Crystal  Symmetry  Functional  Frequency of the strongest IR mode [1/cm]  Highest infrared intensity among the vibrational modes [km/mol]  sum of IR intensities [km/mol]  Highest polar longitudinal optical phonon frequency [1/cm]
terbium oxysulfide  P3̄m1  r2SCAN  375  1768  3617  557